Simulation summary

crystal  space group  system  functional  remark  ²⁹Si isotropic hyperfine coupling constant [MHz]  A_dip(²⁹Si) (A∥ = A_iso + 2A_dip) [MHz]
4H-silicon carbide  P63mc  complex of a substitutional chlorine impurity at the carbon site and an interstitial fluorine atom, 4H polytype, charge -1, spin 1/2, on the hexagonal site of C, about C1 symmetry, nucleus: Si with 3 C at 1.83 to 1.84 Å, 1 Cl at 2.53 Å and 2 Si at 2.64 Å, with the most spin  r2SCAN on HSE06 geometries  the isotropic part lacks core polarization  -111  -45.3